When Ti2IrTl (space group I4/mmm) is calculated with r2SCAN (remark: the magnetic order is undecided), the magnetic moment per atom is 0.00 μ_B/atom. We ran r²SCAN+rVV10 on tetragonal GeHgIn2N4 (space group I-42m, no. 121) and found that its magnetic moment per atom is 0.00 μ_B/atom.